DFT results

1T-stannic sulfide (-0.8% biaxial strain in the (0001) plane) was studied in LDA, where its m_e* equals 0.36 m₀.

InGa2Al2As5 (space group Cm, monoclinic) (+1% uniaxial strain along [010]) was studied in PBEsol, where its m_e* equals 0.04 m₀.